Compound; Case; Method; Remark; Result
α-cristobalite SiO2(101) with 2.4 OSiMe3 and 2.4 OH per nm²; "O atom (in C2HF3O2; bonded to H and C) of reacted CF3COOH (turned into C3H4F3O2 (with CH3 from the slab, on Si)), coverage 0.61 per nm²"; PBEsol ΔSCF on r2SCAN+rVV10 geometries; "not checked against measurements; one of several forms of this termination; other products may be lower"; BE(O 1s) − BE(O 1s of O bonded to H and C in gaseous CF3COOH) -2.96 eV
bare non-crystalline InGaZnO4; "O atom (in ClMoO2; bonded to Mo) of reacted MoO2Cl2 (split into ClMoO2 (on Ga and O) and Cl (on Zn)), adsorbed at an areal density of 0.86/nm²"; HSE06 ΔSCF on r2SCAN+rVV10 geometries; "not checked against measurements; one small patch, and a learned potential made the glass; other products may be lower; less sure, as electrons probably drifted into a level that the hole pulls down"; O 1s XPS chemical shift referenced to the O atom bonded to Mo in the free MoO2Cl2 molecule -0.45 eV